Within HSE06, monoclinic Fe2Ni4Pt3 in C2/m is found to have a formation energy of -0.37 eV per atom.

Within WC, a (10-10) slab of SnTi2 (~8 Å thick, outermost Sn replaced by Ga) is found to have a work function of 3.92 eV.

Within HSE06, the (010) face of orthorhombic MnPRh in Pnma (5.4 Å thin film) is found to have a density of states within about 0.2 eV of the Fermi level of 0.453 states/eV per atom and a spin polarisation near the Fermi level of 12.15 %.

Within LDA+U+SOC, the (0001) face of hexagonal Cl3Pu in P6_3/m (4.2 Å thin film) (remark: doubtful: it includes the strain energy of another functional's geometry) is found to have a surface energy of 0.29 J/m².

Sb substituting for Te in Cs6OTe2 in P-3 (1 in 6) was studied in HSE06 (remark: doubtful), where its calculated widest gap near the Fermi level equals 1.011 eV and its net spin moment of the cell equals 1 μB.

Within optPBE-vdW, neutral Vac_{Ti} (6-fold site) in monoclinic CuSb5Ti10 in C2 (32-atom supercell, elemental reference states) (remark: doubtful: it includes the strain energy of another functional's geometry) is found to have a formation energy of 1.31 eV.

The (001) face of orthorhombic AgScSe2 in P2_12_12_1 (13.1 Å thin film) was studied in vdW-DF-cx (remark: doubtful: it includes the strain energy of another functional's geometry), where its surface energy equals 0.66 J/m².

Zn_{In} in cubic Fe7InN2 in Fm-3m (1 out of 4) was studied in PET-OMat-S (machine-learned potential), where its substitution energy equals -0.53 eV.

cubic AgCa4Cd3 in Im-3m was studied in HSE06, where its density of states within about 0.4 eV of the Fermi level equals 0.614 states/eV per atom, its shear modulus (Hill average) equals 17.86 GPa, its Young's modulus (Hill average) equals 45.14 GPa, its highest zone-centre vibration of the computed cell equals 184.1 cm⁻¹, its energy of mixing from CaAg and CaCd in the Pm-3m structure equals 14.51 meV/atom and its Poisson's ratio (Hill average) equals 0.264.

Within OFR2, Y_{Ca} in orthorhombic AuCaSr2 in Cmcm (1 out of 6) is found to have a density of states within about 0.4 eV of the Fermi level of 1.029 states/eV per atom.

Within HSE06, O substituting for N in Zr2TiMo3N6 in P312 (1 in 18) (remark: doubtful: the cells may differ in a second way, such as a distortion that only some of them made, so their differences needn't come from the stated change) is found to have a density of states within about 0.4 eV of the Fermi level of 0.217 states/eV per atom.

Ru5RhPt2 in P3m1 was studied in PET-OMAD-S (machine-learned potential), where its bulk modulus equals 303 GPa.

Within HSE12+SOC, a (0001) slab of Ag3In3Mg (thickness: approx. 11 Å, indexing: ordered cell, substitution: Zn for outermost In) (remark: doubtful: this k-mesh is coarse for a metal) is found to have a work function of 4.19 eV.

A 2D slab of monoclinic MoSeTe3V in C2/m (4 monolayers) was studied in rev-vdW-DF2, where its work function equals 5.11 eV.

The (10-10) face of hexagonal Au5Y3 in P-62m (12.6 Å thin film) was studied in r2SCAN+SOC, where its work function equals 3.51 eV.

Within r2SCAN+SOC, the (001) face of orthorhombic BNZr2 in Cmcm (8.0 Å thin film) is found to have a density of states within about 0.2 eV of the Fermi level of 0.554 states/eV per atom.

The (110) face of tetragonal HfO4W in I4_1md (4.8 Å thin film) was studied in HSE06 (remark: doubtful: it includes the strain energy of another functional's geometry), where its surface energy equals 1.23 J/m².

Li_{Zn} in rhombohedral CaZn in R-3m (1 out of 14) was studied in r2SCAN+rVV10, where its density of states within about 0.4 eV of the Fermi level equals 0.722 states/eV per atom.

A (101) slab of Cr8Mo (film thickness ~8 Å, {310}-oriented with respect to the parent cubic axes, W in place of the outermost Cr) was studied in HISS, where its density of states within about 0.2 eV of the Fermi level equals 0.578 states/eV per atom.

The (11-20) face of trigonal P2Pt2SrY in P-3m1 (4.1 Å thin film) was studied in r2SCAN, where its mean distance to the nearest neighbour equals 2.507 Å, its distance between the film's outermost nuclei equals 2.611 Å and its shortest distance between two atoms equals 2.298 Å.

Within LDA, a 2D slab of monoclinic HfTe5 in Cm (2 monolayers) (remark: doubtful) is found to have an ionization potential of 4.71 eV.

CaMg2PAs in P3m1 was studied in r2SCAN, where its lattice constant a equals 4.285 Å and its lattice constant c equals 7.037 Å.

Within PET-OMAD-S (machine-learned potential), Hf2ZrTiN4 in P3m1 is found to have a formation energy of -1.88 eV per atom.

Within MACE-MPA-0 (machine-learned potential), Hf_{Nb} in monoclinic Mo5Nb in C2/m (1 out of 6) is found to have a substitution energy of 0.00 eV.

Within r2SCAN, a (001) slab of Fe2Ir5Ni2 (thickness ≈ 11 Å, indices referred to the ordered cell) (remark: not the ground state) is found to have a calculated band gap of 0.00 eV.

A neutral C vacancy (next to 6 Ta) in V2HfTa2C5 in R3m (40-atom cell, from the pure elements) was studied in r2SCAN-L (remark: doubtful: it includes the strain energy of another functional's geometry), where its formation energy equals 0.77 eV.

Within r2SCAN+rVV10, the (110) face of tetragonal C2CuNa in P4/mmm (7.9 Å thin film) is found to have an ionization potential of 5.25 eV.

A sheet of Pd2GeO6 in C2/m (1 layer) was studied in PBEsol, where its electron affinity equals 6.33 eV.

The (110) face of monoclinic In4La3Mg2 in C2/m (9.0 Å thin film) was studied in PBEsol, where its work function equals 3.24 eV.

A (110) slab of Au2Zr (~10 Å thick, outermost Au replaced by Pd) was studied in PBEsol, where its density of states within about 0.2 eV of the Fermi level equals 0.556 states/eV per atom.

A 2D slab of monoclinic S8Se2Sn4Ti in C2/m (1 layer thick) was studied in LDA, where its ionization potential equals 6.32 eV.

Within r2SCAN, the (10-10) face of rhombohedral AlMgY4Zn2 in R-3m (7.3 Å thin film) is found to have a work function of 3.33 eV.